Calculated properties

Crystal	Method	Work function φ [eV]
Ti(0001) under 1.5% of biaxial compression	RPBE	4.06